First-principles data

compound	case	theory	minimum non-bonding separation of adsorbate Cl from surface S [Å]	largest-magnitude change in Cl-Cl bond length on adsorption (signed) [Å]
Cl$_2$ adsorbate on a substrate-free WS$_2$ monolayer	intact molecule, surface coverage 0.72 nm^-2	r2SCAN+rVV10	2.82	0.042